First-principles data

Compound & Symmetry & experimental value & Method & Result \\
\hline
manganese disilicide (MnSi₂) & I4/mmm, #139 & MnSi2 (phase not stated): density = 5.24 g/cm³ (286 K) & r²SCAN+rVV10 & density 5.31 g/cm³; cohesive energy 4.60 eV/atom; states at Fermi level 0.172 per eV per atom \\
Rh₃V₂O₁₀ & P2₁/c, #14 & - & DFT-r2SCAN & density 6.14 g/cm³; cohesive energy 5.26 eV/atom \\
LaFeSnO5 & P212121 & - & r²SCAN+U+rVV10 & density 6.26 g/cm³; energy above competing phases 77 meV/atom \\
TaW & R-3m, #166 & - & DFT-r2SCAN & density 17.21 g/cm³; cohesive energy 7.94 eV/atom; states at Fermi level 0.469 per eV per atom \\